1. C10H6CaN4O4 (I41/amd): r2SCAN and r2SCAN+rVV10 highest LO frequency of the IR-active modes 3193 cm^-1